Calculated properties

a Si dangling bond (backed by three O) near the interface of SiO2 on Si0.75Ge0.25(001) strained to Si, 3.6 Å into the amorphous SiO2 from interface 2, total charge 0, reaction: Si-H + H′2 → Si-H′ + HH′ by r2SCAN (remark: one path at one site in one model; the same calculation in HSE06 missed its lab check) -> energy barrier from the initial state to the transition state 2.34 eV, activation energy of the reverse reaction 2.63 eV, E$_{FS}$ − E$_{IS}$ -0.29 eV
O vacancy in the vicinity of the a-InGa$_3$Zn$_2$O$_8$/a-Al$_2$O$_3$ interface, 6.7 Å into the amorphous InGa3Zn2O8 from interface 2, total charge +2, reaction: H in the O vacancy + H on a nearby anion → the vacancy + H2 by HISS (remark: one path at one site in one model; the reactants have a lower arrangement; not checked against measurements) -> energy barrier from the initial state to the transition state 1.38 eV, E$_{FS}$ − E$_{IS}$ 1.09 eV
a regular O atom near the interface of amorphous SiO2 on amorphous InGaZnO4, 3.3 Å into the amorphous InGaZnO4 from interface 1, total charge +1, reaction: O-H → H on another O, sought towards the channel's middle by r2SCAN (remark: one path at one site in one model; not checked against measurements) -> energy barrier from the initial state to the transition state 0.42 eV
near-interface O vacancy at Al$_2$O$_3$ on cation-terminated In$_{0.5}$Ga$_{0.5}$As(001), 0.1 Å into the In0.5Ga0.5As from interface 1, the upper cation-terminated (001) face of In0.5Ga0.5As against Al2O3, total charge 0, reaction: the O vacancy + H2 → 2 H on its cations by r2SCAN+rVV10 (remark: one path at one site in one model; an end point may not be fully relaxed; not checked against measurements) -> energy barrier from the initial state to the transition state 1.98 eV
near-interfacial V_O center in the SiO$_2$ (amorphous)/β-Ga$_2$O$_3$($\bar{2}$01) stack, 1.0 Å into the β-Ga2O3 from interface 1, total charge +1, reaction: H in the O vacancy → the vacancy + H on a nearby anion by HISS (remark: one path at one site in one model; not checked against measurements) -> energy barrier from the initial state to the transition state 2.30 eV, activation energy of the reverse reaction 0.47 eV, E$_{FS}$ − E$_{IS}$ 1.83 eV
a Si dangling bond (backed by three Si) near the interface of HfO2 on Si(001), 0.6 Å into the Si from interface 1, the upper (001) face of Si against HfO2, total charge 0, reaction: Si-H → H in one of that atom's back bonds by HSE06 (remark: one path at one site in one model; this method missed its lab check) -> energy barrier from the initial state to the transition state 1.50 eV, activation energy of the reverse reaction 0.11 eV, E$_{FS}$ − E$_{IS}$ 1.39 eV
O-vacancy defect near the interface between Si$_4$O$_5$N$_2$ and Si(001), 0.3 Å into the amorphous Si4O5N2 from interface 1, total charge 0, reaction: Si-Si + NH3 → Si-NH2 + H-Si by RPBE (remark: one path at one site in one model; an end point may not be fully relaxed; more than one step, with one saddle converged; not checked against measurements) -> energy barrier from the initial state to the transition state 2.06 eV, activation energy of the reverse reaction 2.40 eV
O vacancy in the vicinity of the a-In$_3$GaZn$_2$O$_8$/a-Al$_2$O$_3$ interface, 5.1 Å into the amorphous Al2O3 from interface 2, total charge +1, reaction: H in the O vacancy → the vacancy + H on a nearby anion by r2SCAN (remark: one path at one site in one model; not checked against measurements) -> energy barrier from the initial state to the transition state 2.21 eV, activation energy of the reverse reaction 0.66 eV, E$_{FS}$ − E$_{IS}$ 1.55 eV
an O vacancy near the interface of HfO2/SiO2 on Si(001), 4.5 Å into the amorphous HfO2 from interface 2, the first interface of SiO2 with HfO2, total charge 0, reaction: the O vacancy + H2 → 2 H on its cations by HISS (remark: one path at one site in one model; not checked against measurements) -> energy barrier from the initial state to the transition state 0.35 eV, activation energy of the reverse reaction 2.18 eV, E$_{FS}$ − E$_{IS}$ -1.83 eV
O vacancy near the interface of monoclinic-phase HfO$_2$(001) on an amorphous SiO$_2$ layer, 0.2 Å into the monoclinic HfO2 from interface 1, total charge 0, reaction: the O vacancy + H2 → 2 H on its cations by RPBE (remark: one path at one site in one model; not checked against measurements) -> energy barrier from the initial state to the transition state 1.05 eV, activation energy of the reverse reaction 1.42 eV, E$_{FS}$ − E$_{IS}$ -0.37 eV
silicon dangling bond back-bonded to one oxygen and two germanium atoms near the interface of HfO$_2$/SiO$_2$ on Si$_{0.75}$Ge$_{0.25}$(001) biaxially strained to match silicon, 0.4 Å into the Si0.75Ge0.25 from interface 4, the lower (001) face of Si0.75Ge0.25 against SiO2, total charge 0, reaction: Si-H → H in one of that atom's back bonds by r2SCAN (remark: one path at one site in one model; the same calculation in HSE06 missed its lab check) -> energy barrier from the initial state to the transition state 1.89 eV, activation energy of the reverse reaction 0.12 eV, E$_{FS}$ − E$_{IS}$ 1.77 eV
O vacancy in the vicinity of the a-InGaZn$_4$O$_7$/a-Al$_2$O$_3$ interface, 1.4 Å into the amorphous InGaZn4O7 from interface 2, total charge +2, reaction: H in the O vacancy + H on a nearby anion → the vacancy + H2 by HSE06 (remark: one path at one site in one model; not checked against measurements) -> energy barrier from the initial state to the transition state 0.99 eV, activation energy of the reverse reaction 0.38 eV, E$_{FS}$ − E$_{IS}$ 0.62 eV
threefold-coordinated N with a dangling bond (bonded to three Ga) near the Al$_2$O$_3$/GaN(0001) interface, 1.0 Å into the GaN from interface 2, the N face, (000-1), of GaN against Al2O3, total charge 0, reaction: N• + H2 → N-H + H by LC-ωPBE (remark: one path at one site in one model; the start is hardly a minimum; not checked against measurements) -> energy barrier from the initial state to the transition state 0.03 eV, E$_{FS}$ − E$_{IS}$ -0.63 eV
SiO2 on Si(110), Si dangling bond (backed by three Si, a centre of the Pb family) near the interface, 0.8 Å into the Si from interface 2, total charge 0, reaction: Si• + H2 → Si-H + H by HSE06 (remark: one path at one site in one model; the released atom ends up bonded, not free; this method missed its lab check) -> energy barrier from the initial state to the transition state 1.01 eV, activation energy of the reverse reaction 0.35 eV, E$_{FS}$ − E$_{IS}$ 0.66 eV
regular Si-N bond near the interface of Si3N4 on the polar faces of GaN, 1.1 Å into the amorphous Si3N4 from interface 2, the N face, (000-1), of GaN against Si3N4, total charge 0, reaction: Si-N + H2 → Si-H + H-N by r2SCAN (remark: one path at one site in one model; the bonds that change differ from those named; not checked against measurements) -> energy barrier from the initial state to the transition state 2.38 eV, activation energy of the reverse reaction 2.24 eV, E$_{FS}$ − E$_{IS}$ 0.14 eV
near-interface regular oxygen atom, a-HfO$_2$ on a-In$_2$O$_3$, 0.5 Å into the amorphous In2O3 from interface 2, total charge +1, reaction: O-H → H on another O, sought towards the channel's middle by HISS (remark: one path at one site in one model; not checked against measurements) -> energy barrier from the initial state to the transition state 0.48 eV